Computed values

formula & symmetry & case & functional & remark & total spin magnetic moment of the cell [μB] & highest spin moment of any atom [μB] \\
\hline
orthorhombic Ba2SiO4 & Pnma & V substituting for Si, 1 in 4 & AK13 & - & 0.999 & 0.932 \\
beta-gallium sesquioxide & C2/m, monoclinic & substitutional Cu on the Ga site (4-fold site), 1 in 12 & r2SCAN & - & 2 & 0.970 \\
15R-carborundum & - & substitutional Zn on the Si site (site 3 of 5), 1 in 35 & MS1 & - & 2.001 & 0.248 \\
RuGaF6 & R-3 & neutral Cu interstitial, 32-atom cell & r2SCAN & - & 3 & 0.541 \\
Be$_{2}$SSe & P$\bar{4}$m2, tetragonal & substitutional As on the S site, 6.25% As & GAM & - & 1 & 0.248 \\
MnSbS$_{2}$Cl & Pnma, orthorhombic & substitutional Te on the S site (5-fold site), 1 in 16 & SOGGA11 & not the ground state & 40 & 4.439 \\
RaFeTeO$_{6}$ & P312, trigonal & neutral interstitial Fe, 27-atom cell & SOGGA11 & - & 12.07 & 3.211 \\
thallium pentaphosphide & Pmc2$_{1}$, orthorhombic & substitutional Si on the P site (site 4 of 8), 1 in 20 & TPSS & doubtful & 0.333 & 0.072 \\
delafossite silver aluminium oxide & R$\bar{3}$m, rhombohedral & substitutional Hg on the Al site, 1 in 7 & PBEsol & doubtful: the moment doesn't fit the electron count, so bands are partly filled on this k-mesh & 0.860 & 0.107 \\
La$_{2}$PbSnO$_{6}$ & R3, rhombohedral & substitutional P on the O site (3-fold site), 1 in 24 & r2SCAN+rVV10 & - & 1 & 0.326 \\
Ni2GeO4 & Fd-3m & Bi substituting for Ni, 1 in 8 & r2SCAN & - & 13 & 1.656 \\
K$_{4}$H$_{3}$Cl & Cmmm, orthorhombic & neutral K-site vacancy (next to 1 Cl and 5 H), 48-atom cell & r2SCAN+rVV10 & - & 1 & 0.145 \\